Computed values

rev-vdW-DF2 run on SiO2(101) (α-cristobalite, 4.9 single silanols/nm²), band of the antisymmetric deformation of CH3 bonded to N (8 modes per cell) at the reacting site after the step O-SiMe3* + ZrCp(NMe2)3 → O-Zr(C5H5)(NMe2)2* + SiMe3(NMe2) (earlier: SiMe3(NMe2) binds at O-H and loses NMe2 as HNMe2), 1.6 nm² surface cell (remark: not checked against measurements; the product may have lower forms) finished: infrared intensity I_⊥ (per cell, field perpendicular to the surface plane) = 16 km/mol